DFT results

SrMgGe [Pnma] | HSE | theoretical energy band gap: 0.39 eV
MgZn$_4$S$_4$Se [Imm2], (100)-oriented surface, 7.7 Å slab | BEEF-vdW | theoretical energy band gap: 2.33 eV
ScPtNiGa [P6$_3$mc], (11$\bar{2}$0)-oriented surface, 10.4 Å slab | HSE | theoretical energy band gap: 0.00 eV
Ti$_6$Al$_2$O [P$\bar{3}$m1], (10$\bar{1}$0)-oriented surface, 9.9 Å slab | HSE | theoretical energy band gap: 0.00 eV